monoclinic ZrO₂ [P2₁/c], pair made of F on the O site and an O-site vacancy, charge state -1, at two O sites coordinated by 4 Zr at 2.15–2.27 Å and 3 Zr at 2.05–2.16 Å, respectively; DFT (r2SCAN); net Bader charge of one zirconium atom located 1.3 Å from the centre of the defect: 1.77 e; net Bader charge of one oxygen atom located 2.0 Å from the centre of the defect: -1.37 e; net Bader charge of one oxygen atom located 2.1 Å from the centre of the defect: -1.32 e; net Bader charge of one zirconium atom located 2.4 Å from the centre of the defect: 2.18 e; net Bader charge of one zirconium atom located 2.6 Å from the centre of the defect: 2.27 e; net Bader charge of one oxygen atom located 2.9 Å from the centre of the defect: -1.38 e
HfZrO4 [Pc], La on Hf's site, polar orthorhombic phase, Hf and Zr in alternate (001) planes, charge -1; DFT (r2SCAN); ⟨q_Bader⟩ over 2 Zr atoms at 3.5 Å from the defect centre: 2.66 e; ⟨q_Bader⟩ over 2 Zr atoms at 3.6 Å from the defect centre: 2.67 e; net Bader charge of one hafnium atom located 3.6 Å from the centre of the defect: 2.65 e; net Bader charge of one oxygen atom located 3.6 Å from the centre of the defect: -1.33 e; net Bader charge of one zirconium atom located 3.7 Å from the centre of the defect: 2.65 e; net Bader charge of one hafnium atom located 3.8 Å from the centre of the defect: 2.63 e
α-cristobalite SiO₂(101) surface with 4.9 single silanol groups per nm², Zr atom (in C9H17N2Zr; bonded to 2 N and 5 C, and to O of the surface) of the adsorbed product of the step O-H* + ZrCp(NMe2)3 → O-Zr(C5H5)(NMe2)2* + HNMe2, 0.61 nm⁻² coverage; r2SCAN on r2SCAN+rVV10 geometries (remark: the product may have lower forms); ground-state q_Bader(Zr): 2.34 e; Q_Bader of Zr (final state, incl. core-hole charge): 2.24 e; increase in the adsorbate's Bader electron population with the core hole (an overestimate of the charge transfer): 0.20